Calculations on a sheet of InGaSe2 with PBEsol+D3 (remark: doubtful) yield an ionization potential of 5.27 eV. With HSE06@PBE, we obtain for a freestanding sheet of BiSbTe3 an ionization potential of 5.25 eV. Calculations on a (010) slab of monoclinic hafnia (10.3 Å thick film) with PBE yield an ionization potential of 3.60 eV. With PBEsol, we obtain for a sheet of SnPtS4 an ionization potential of 6.04 eV.